## rhombohedral Cd1 Pb3 Se1 Te3 (R3m, #160)
AM05 results
remark: doubtful: it includes the strain energy of another functional's geometry
ΔEf: -0.4 eV atom⁻¹

## orthorhombic Ge2 Li3 Rh6 Si1 (Immm, #71)
HSE06 results
ΔEf: -0.9 eV atom⁻¹

## monoclinic As1 I4 La4 P1 (C2/m, #12)
vdW-DF3-opt1 results
ΔEf: -1.8 eV atom⁻¹

## SnSbSe3 (R-3)
PBEsol+D3(BJ) results
ΔEf: -0.2 eV atom⁻¹

## Ti3FeAl4 (P4/mmm)
r2SCAN results
ΔEf: -0.4 eV atom⁻¹

## orthorhombic Al1 B2 Ga1 Sb4 (Amm2, #38)
PET-OMAD-S (machine-learned potential) results
ΔEf: 0.3 eV atom⁻¹

## orthorhombic Cs4 Mg2 Si1 Sn1 (Amm2, #38)
r2SCAN results
ΔEf: -0.1 eV atom⁻¹

## triclinic Al2 Na2 S1 Se3 (P1, #1)
MS2 results
remark: doubtful: it includes the strain energy of another functional's geometry
ΔEf: -1.2 eV atom⁻¹